{"formula": "Co atom dissolved interstitially in amorphous ZrSiO4", "case": "defect charge +2, ensemble average over cells", "xc": "r2SCAN+rVV10 on r2SCAN geometries", "remark": "not checked against measurements; a learned potential made the glass", "diffusion barrier for 10 Å of travel starting at the global-minimum site [eV]": 1.78}
{"formula": "gaseous Sn(MeCp)2", "case": "name: bis(methylcyclopentadienyl)tin", "xc": "G0W0@ωB97X-D3(BJ)//ωB97X-D3(BJ)", "remark": "not checked against measurements", "binding energy of the occupied level numbered 2 from the HOMO, degenerate sets counted once [eV]": 8.8, "binding energy of the occupied level numbered 3 from the HOMO, degenerate sets counted once [eV]": 9.0, "binding energy of the occupied level numbered 4 from the HOMO, degenerate sets counted once [eV]": 12.2, "binding energy of the occupied level numbered 5 from the HOMO, degenerate sets counted once [eV]": 12.5, "binding energy of the occupied level numbered 6 from the HOMO, degenerate sets counted once [eV]": 12.9, "binding energy of the occupied level numbered 7 from the HOMO, degenerate sets counted once [eV]": 13.0}